First-principles data

At the r2SCAN+SOC level, holes in Sr3In4Pb (space group Cmcm) (remark: The undoped crystal's own electrons and holes change the coefficient by 10 μV/K or more up to 10²⁰ per cm³ at 300 K, up to 10²¹ at 600 K and up to 10²¹ at 900 K, and the second set's often at heavier doping and lower temperature too. Those values hang on the overlap, and on giving electrons and holes the same relaxation time. r2SCAN can close a real gap. HSE06 gives these bands no gap) shows a 900 K Seebeck coefficient when doped to 1e+18 carriers per cubic centimeter of 5 μV/K, a 900 K Seebeck coefficient when doped to 1e+19 carriers per cubic centimeter of 5 μV/K, a 900 K Seebeck coefficient when doped to 1e+20 carriers per cubic centimeter of 8 μV/K and a 900 K Seebeck coefficient when doped to 1e+21 carriers per cubic centimeter of 23 μV/K.
According to HSE06+SOC, electrons in BaSrAg2As2 (space group P-3m1) has a 900 K Seebeck coefficient when doped to 1e+18 carriers per cubic centimeter of -59 μV/K, a 900 K Seebeck coefficient when doped to 1e+19 carriers per cubic centimeter of -445 μV/K, a 900 K Seebeck coefficient when doped to 1e+20 carriers per cubic centimeter of -296 μV/K and a 900 K Seebeck coefficient when doped to 1e+21 carriers per cubic centimeter of -128 μV/K.
According to HSE06+SOC, holes in topaz (Al2SiO4F2) has a 900 K Seebeck coefficient when doped to 1e+18 carriers per cubic centimeter of 769 μV/K, a 900 K Seebeck coefficient when doped to 1e+19 carriers per cubic centimeter of 571 μV/K, a 900 K Seebeck coefficient when doped to 1e+20 carriers per cubic centimeter of 373 μV/K and a 900 K Seebeck coefficient when doped to 1e+21 carriers per cubic centimeter of 181 μV/K.
According to HSE06+SOC, holes in SrV2F12 (space group P-4m2) (remark: The holes are so heavy that they may hop rather than move in bands, which the calculation assumes) has a 900 K Seebeck coefficient when doped to 1e+18 carriers per cubic centimeter of 960 μV/K, a 900 K Seebeck coefficient when doped to 1e+19 carriers per cubic centimeter of 763 μV/K, a 900 K Seebeck coefficient when doped to 1e+20 carriers per cubic centimeter of 564 μV/K and a 900 K Seebeck coefficient when doped to 1e+21 carriers per cubic centimeter of 368 μV/K.
At the HSE06+SOC level, electrons in BiSb3Te3S3 (space group Cm) shows a 900 K Seebeck coefficient when doped to 1e+18 carriers per cubic centimeter of -93 μV/K, a 900 K Seebeck coefficient when doped to 1e+19 carriers per cubic centimeter of -236 μV/K and a 900 K Seebeck coefficient when doped to 1e+20 carriers per cubic centimeter of -138 μV/K.
According to r2SCAN+SOC, electrons in CuInZrS3 (space group Cmcm) (remark: The undoped crystal's own electrons and holes change the coefficient by 10 μV/K or more up to 10¹⁸ per cm³ at 600 K and up to 10¹⁹ at 900 K, and the second set's often at heavier doping and lower temperature too. Those values hang on the gap, and on giving electrons and holes the same relaxation time. r2SCAN usually makes a gap too narrow. HSE06 gives these bands a gap of 1.14 eV) has a 900 K Seebeck coefficient when doped to 1e+18 carriers per cubic centimeter of -75 μV/K, a 900 K Seebeck coefficient when doped to 1e+19 carriers per cubic centimeter of -431 μV/K, a 900 K Seebeck coefficient when doped to 1e+20 carriers per cubic centimeter of -319 μV/K and a 900 K Seebeck coefficient when doped to 1e+21 carriers per cubic centimeter of -133 μV/K.
According to HSE06+SOC, electrons in aluminium trifluoride (AlF3) (space group Im-3) has a 900 K Seebeck coefficient when doped to 1e+18 carriers per cubic centimeter of -559 μV/K, a 900 K Seebeck coefficient when doped to 1e+19 carriers per cubic centimeter of -362 μV/K and a 900 K Seebeck coefficient when doped to 1e+20 carriers per cubic centimeter of -176 μV/K.
According to HSE06+SOC, holes in InAl2Sb3 (space group Cc) has a 900 K Seebeck coefficient when doped to 1e+18 carriers per cubic centimeter of 579 μV/K, a 900 K Seebeck coefficient when doped to 1e+19 carriers per cubic centimeter of 383 μV/K, a 900 K Seebeck coefficient when doped to 1e+20 carriers per cubic centimeter of 198 μV/K and a 900 K Seebeck coefficient when doped to 1e+21 carriers per cubic centimeter of 77 μV/K.
According to HSE06+SOC, electrons in Ca4NF5 (space group Immm) has a 900 K Seebeck coefficient when doped to 1e+18 carriers per cubic centimeter of -557 μV/K, a 900 K Seebeck coefficient when doped to 1e+19 carriers per cubic centimeter of -360 μV/K and a 900 K Seebeck coefficient when doped to 1e+20 carriers per cubic centimeter of -175 μV/K.
At the HSE06+SOC level, holes in lithium beryllium silicate (Li2BeSiO4) (space group C2221) shows a 900 K Seebeck coefficient when doped to 1e+18 carriers per cubic centimeter of 825 μV/K, a 900 K Seebeck coefficient when doped to 1e+19 carriers per cubic centimeter of 627 μV/K, a 900 K Seebeck coefficient when doped to 1e+20 carriers per cubic centimeter of 430 μV/K and a 900 K Seebeck coefficient when doped to 1e+21 carriers per cubic centimeter of 241 μV/K.
At the r2SCAN+SOC level, holes in Ag2CuPO4 (space group P1) (remark: The undoped crystal's own electrons and holes change the coefficient by 10 μV/K or more up to 10¹⁹ per cm³ at 600 K and up to 10²⁰ at 900 K, and the second set's often at heavier doping and lower temperature too. Those values, of which some even have their sign reversed, hang on the gap, and on giving electrons and holes the same relaxation time. r2SCAN usually makes a gap too narrow. HSE06 gives these bands a gap of 1.60 eV) shows a 900 K Seebeck coefficient when doped to 1e+18 carriers per cubic centimeter of -270 μV/K, a 900 K Seebeck coefficient when doped to 1e+19 carriers per cubic centimeter of -9 μV/K, a 900 K Seebeck coefficient when doped to 1e+20 carriers per cubic centimeter of 384 μV/K and a 900 K Seebeck coefficient when doped to 1e+21 carriers per cubic centimeter of 209 μV/K.
According to HSE06+SOC, holes in TlBr2 (space group Pnna) has a 900 K Seebeck coefficient when doped to 1e+18 carriers per cubic centimeter of 738 μV/K, a 900 K Seebeck coefficient when doped to 1e+19 carriers per cubic centimeter of 540 μV/K, a 900 K Seebeck coefficient when doped to 1e+20 carriers per cubic centimeter of 341 μV/K and a 900 K Seebeck coefficient when doped to 1e+21 carriers per cubic centimeter of 142 μV/K.